* the gas-phase reaction GeCl4 + NH3 → GeCl3(NH2) + HCl: PBE0-D3(BJ) imaginary frequency of the transition state (absolute value) 175 1/cm, d(N-H) of the breaking bond in the transition state 1.144 angstrom, d(Ge-Cl) of the breaking bond in the transition state 3.019 angstrom, internuclear distance of the partially formed Cl-H bond in the activated complex 1.705 angstrom, internuclear distance of the partially formed Ge-N bond in the activated complex 1.914 angstrom